At the rev-vdW-DF2 level, the band of the C-C stretch of CH bonded to two C (mixed with the bend of CH bonded to two C; the 2nd highest in wavenumber of 4 such; one mode per cell) at the reacting site after the step O-H* + SiPh(OMe)3 → O-SiPh(OMe)2* + MeOH on amorphous SiO<sub>2</sub> surface carrying 4.1 × 10¹⁴ OH/cm² (1.5 nm² surface cell) (remark: not checked against measurements; one small patch, and a learned potential made the glass; the product may have lower forms) shows an infrared intensity (per cell, field normal to the surface) of 0.0 km/mol.